Computed values

DFT-r2SCAN gives Ba_Cs in tetragonal Cs2NaFeBr6 (I4/mmm) (site fraction 1/6) (remark: not the ground state) a substitution energy of -2.3 eV.

DFT-HSE06 predicts that Mg_In in rock-salt InN (Fm-3m) (site fraction 1/16) (remark: doubtful: it includes the strain energy of another functional's geometry) has a substitution energy of -0.7 eV.

r2SCAN+SOC gives Y_Au in L12 AuCu3 (site fraction 1/8) (remark: doubtful: it includes the strain energy of another functional's geometry) a substitution energy of 0.5 eV.

DFT-r2SCAN predicts that Nb substituting for Hf in Hf2Cr3Si (P63/mmc) (1 in 12) has a substitution energy of -0.1 eV.

PET-OMAD-S (machine-learned potential) gives Ir_Pt (next to 8 Cu and 4 Mo) in tetragonal Mo3Pt2Cu3 (P-4m2) (site fraction 1/8) a substitution energy of 0.4 eV.

DFT-r2SCAN gives Cu_Zn in monoclinic Hg3Zn2Te5 (Cm) (site fraction 1/6) a substitution energy of 1.1 eV.

DFT-r2SCAN predicts that Ir_Ga in MAX-phase V2GaC (site fraction 1/8) has a substitution energy of 0.4 eV.

DFT-PBEsol gives Cr substituting for Fe (site 2 of 5) in Fe7CoB4 (Amm2) (1 in 21) a substitution energy of 0.1 eV.